| Crystal | Space group | Case | Functional | Calculated band gap [eV] |
|---|---|---|---|---|
| NbS | P-6m2, No. 187 | ε_biax = -2% in the (10-10) plane | DFT-HSE06 | 0.00 |
| HfSnSe2Te2 | C2/m, No. 12 | - | r2SCAN+D3(BJ) | 0.00 |